compound, system, method, remark, result
gas-phase reaction C2H6 → C2H4 + H2, -, rev-vdW-DF2//PBE0-D3(BJ), not checked against measurements, enthalpy of reaction at 298 K 130.2 kJ mol⁻¹
the gas-phase protolysis Ir(acac)(CO)2 + HCOOH → Ir(HCOO)(CO)2 + Hacac, "Hacac: acetylacetone (enol), acac: acetylacetonate", ωB97M-V//ωB97X-D3(BJ), this method missed its lab check on transition metals' reaction enthalpies, "ΔH_rxn at 298 K 48.8 kJ mol⁻¹; ΔG_rxn (100 °C, 1 bar) 43.1 kJ mol⁻¹; ΔG_rxn (200 °C, 1 bar) 41.1 kJ mol⁻¹; ΔG_rxn (300 °C, 1 bar) 39.1 kJ mol⁻¹; ΔG_rxn (400 °C, 1 bar) 37.0 kJ mol⁻¹"